{"formula": "BiCl6CsMn(11-20) surface", "sg": "P312, No. 149", "case": "film 13.7 angstroms in thickness", "xc": "DFT-r2SCAN", "magnetic moment [μB/atom]": 0.56}
{"formula": "AgCrSrTe3(001) surface", "sg": "P2_1/m, No. 11", "case": "film 9.4 angstroms in thickness", "xc": "DFT-HSE06", "magnetic moment [μB/atom]": 0.50}